First-principles data

Calculations on K3BaRhO5 [P1, No. 1] with r²SCAN yield a theoretical E_g of 0.47 eV.
With HSE06, we obtain for CsAuBr2Cl [I4/mmm, No. 139] a theoretical min. direct gap of 0.80 eV.